DFT results

Within SevenNet-0 (machine-learned potential), Cr2Al3 (001) (space group P4132, #213) (thickness t = 9.7 Å) is found to have a surface energy of 1.65 J/m2.
Nb2CN (110) (space group Cmc21, #36) (thickness t = 8.2 Å) was studied in SevenNet-0 (machine-learned potential), where its surface energy equals 1.80 J/m2.
The (101) surface of Zr4NiBi2 (space group I4/mcm) (4.6 Å film) was studied in MACE-MPA-0 (machine-learned potential), where its surface energy equals 1.18 J/m2.
Within r2SCAN meta-GGA, the (110) facet of NaAlF4 (sodium aluminum tetrafluoride) (space group Cmcm, #63) (thickness t = 3.5 Å) is found to have a surface energy of 0.58 J/m2.
Within HSE06 hybrid DFT, CoNi2Cu (11-20) (space group R-3m, #166) (thickness t = 4.9 Å) (remark: doubtful: it includes the strain energy of another functional's geometry) is found to have a surface energy of 1.53 J/m2.
The (110) surface of SnPtO4 (space group I41md) (4.6 Å film) was studied in HISS+SOC (remark: doubtful: it includes the strain energy of another functional's geometry), where its surface energy equals 1.84 J/m2.
Within DFT (PBEsol), the (001) surface of Cu2RhSe4 (space group P2/m) (5.7 Å film) is found to have a surface energy of 0.62 J/m2.
Within MACE-MPA-0 (machine-learned potential), the (100) surface of CrPtNi3 (space group C2/m) (6.3 Å film) is found to have a surface energy of 2.40 J/m2.
The (11-20) surface of HgMgTe2 (space group R3m) (9.2 Å film) was studied in PET-OMAD-S (machine-learned potential), where its surface energy equals 0.24 J/m2.
Within DFT (PBEsol), Bi2S2Se (010) (space group Immm, #71) (thickness t = 13.8 Å) is found to have a surface energy of 0.24 J/m2.
Within DFT-LDA, U2Ni2Sn (100) (space group P4/mbm, #127) (thickness t = 13.3 Å) (remark: doubtful: it includes the strain energy of another functional's geometry) is found to have a surface energy of 1.92 J/m2.
MoCr (110) (space group Pm-3m, #221) (thickness t = 6.3 Å) was studied in HSE06 hybrid DFT (remark: doubtful: it includes the strain energy of another functional's geometry), where its surface energy equals 3.60 J/m2.
Within r2SCAN meta-GGA, ordered CaS0.8Se0.2 (010) (space group C2/m, #12) (thickness t = 4.0 Å) is found to have a surface energy of 0.84 J/m2.
FeCo2Ni (11-20) (space group R3m, #160) (thickness t = 6.2 Å) was studied in DFT (PBEsol), where its surface energy equals 2.80 J/m2.
Within r2SCAN meta-GGA, SrCa4Ag2 (100) (space group P21/m, #11) (thickness t = 7.7 Å) is found to have a surface energy of 0.59 J/m2.
ZrAg2In (110) (space group Fm-3m, #225) (thickness t = 4.7 Å) was studied in HISS (remark: doubtful: it includes the strain energy of another functional's geometry), where its surface energy equals 1.12 J/m2.
Within DFT-LDA, the (100) surface of CdHgOSe (space group Pca21) (6.7 Å film) (remark: doubtful: it includes the strain energy of another functional's geometry) is found to have a surface energy of 0.44 J/m2.
wolframite-type gallium orthoniobate (001) (thickness t = 7.4 Å) was studied in MACE-MPA-0 (machine-learned potential), where its surface energy equals 1.02 J/m2.
Within r2SCAN meta-GGA, Ru2Si (100) (space group C2/m, #12) (thickness t = 9.7 Å) is found to have a surface energy of 2.84 J/m2.
The (001) surface of FePt2 (space group I41/amd) (5.7 Å film) was studied in HSE06 hybrid DFT (remark: doubtful: it includes the strain energy of another functional's geometry), where its surface energy equals 2.20 J/m2.
Within MACE-MPA-0 (machine-learned potential), Sr2Ca2Mg (110) (space group I4/mmm, #139) (thickness t = 8.8 Å) is found to have a surface energy of 0.38 J/m2.
Within HISS, trirutile-type lithium hexafluorogermanate (101) (thickness t = 8.1 Å) (remark: doubtful: it includes the strain energy of another functional's geometry) is found to have a surface energy of 0.27 J/m2.
HfMoGe (001) (space group Pnma, #62) (thickness t = 12.4 Å) was studied in PET-OMat-S (machine-learned potential), where its surface energy equals 2.09 J/m2.
Within mBEEF, Au3Ag (100) (space group I4/mmm, #139) (thickness t = 8.1 Å) (remark: doubtful: it includes the strain energy of another functional's geometry) is found to have a surface energy of 0.87 J/m2.
Within DFT (PBEsol), the (100) surface of Ta2VRu5 (space group Pbam) (13.3 Å film) is found to have a surface energy of 3.22 J/m2.
CoCrAs2 (100) (space group Pmn21, #31) (thickness t = 10.4 Å) was studied in r2SCAN meta-GGA (remark: doubtful: it includes the strain energy of another functional's geometry), where its surface energy equals 1.35 J/m2.
Within r2SCAN meta-GGA, ordered Mg0.5Zn0.5O (100) (space group P4/nmm, #129) (thickness t = 4.5 Å) is found to have a surface energy of 2.23 J/m2.
Within MACE-MPA-0 (machine-learned potential), AgInSn2 (110) (space group P4/mmm, #123) (thickness t = 7.0 Å) is found to have a surface energy of 0.37 J/m2.
The (110) surface of ZrRuRhGa (space group F-43m) (8.8 Å film) was studied in HSE06 hybrid DFT (remark: doubtful: it includes the strain energy of another functional's geometry), where its surface energy equals 2.29 J/m2.
Within DFT (PBEsol), SrPdIn (001) (space group Pnma, #62) (thickness t = 4.2 Å) is found to have a surface energy of 0.81 J/m2.
Within HSE06 hybrid DFT, the (11-20) surface of Cs2SiH6 (space group P-3m1) (5.7 Å film) is found to have a surface energy of 0.27 J/m2.
ZrPd2Cu (100) (space group Pmmn, #59) (thickness t = 6.8 Å) was studied in DFT (PBEsol), where its surface energy equals 1.74 J/m2.